Computed values

compound, system, theory, remark, result
initially clean monoclinic HfO2(-111) with 6.9 HF per nm² adsorbed, "reaction HF(g) → HF(surface, split or whole), cell area 1.31 nm²", r²SCAN+rVV10, "not checked against measurements; a rebuilt layer, which a real surface needn't reach", "integral reaction energy at this coverage, averaged from zero coverage -1.90 eV; coverage-averaged reaction energy, 5.3 nm⁻² → this coverage -1.69 eV"
initially unpassivated aluminum (111) surface with sulfur adsorbed to an areal density of 14.5 atoms/nm², "reaction S(g) → S(surface), cell area 0.83 nm²", r²SCAN+rVV10, "this method missed its lab check; a rebuilt layer, which a real surface needn't reach", "integral reaction energy at this coverage, averaged from zero coverage -5.06 eV"